First-principles data

rhombohedral Rb2PbBe2F8 (R-3m) | r2SCAN+SOC | magnitude of the valence-band spin splitting: 0.00 meV | k-linear spin-splitting coefficient of the valence band: 0.00 eV Å | conduction-electron spin splitting: 0.00 meV | spin-splitting coefficient αCB: 0.00 eV Å
monoclinic C7H4O2SZn (C2/c) | r2SCAN+SOC | magnitude of the valence-band spin splitting: 0.00 meV | k-linear spin-splitting coefficient of the valence band: 0.00 eV Å | conduction-electron spin splitting: 0.00 meV | spin-splitting coefficient αCB: 0.00 eV Å
trigonal GaSiAsSe (P3m1) | r2SCAN+SOC | magnitude of the valence-band spin splitting: 0.00 meV | k-linear spin-splitting coefficient of the valence band: 0.08 eV Å | conduction-electron spin splitting: 0.00 meV | spin-splitting coefficient αCB: 0.17 eV Å
Cl3F (Cmc21) | r2SCAN+SOC | magnitude of the valence-band spin splitting: 0.00 meV | conduction-electron spin splitting: 1 meV
monoclinic PtN2S2 (C2/m) | r2SCAN+SOC | magnitude of the valence-band spin splitting: 0.00 meV | k-linear spin-splitting coefficient of the valence band: 0.00 eV Å | conduction-electron spin splitting: 0.00 meV | spin-splitting coefficient αCB: 0.00 eV Å
C16H14ClNO4 (P-1) | r2SCAN+SOC | magnitude of the valence-band spin splitting: 0.00 meV | k-linear spin-splitting coefficient of the valence band: 0.00 eV Å | conduction-electron spin splitting: 0.00 meV | spin-splitting coefficient αCB: 0.00 eV Å
C9H16B10O (P-1) | r2SCAN+SOC | magnitude of the valence-band spin splitting: 0.00 meV | k-linear spin-splitting coefficient of the valence band: 0.00 eV Å | conduction-electron spin splitting: 0.00 meV | spin-splitting coefficient αCB: 0.00 eV Å
orthorhombic BiScO3 (bismuth scandate) (Pnma) | r2SCAN+SOC | magnitude of the valence-band spin splitting: 0.00 meV | k-linear spin-splitting coefficient of the valence band: 0.00 eV Å | conduction-electron spin splitting: 0.00 meV | spin-splitting coefficient αCB: 0.00 eV Å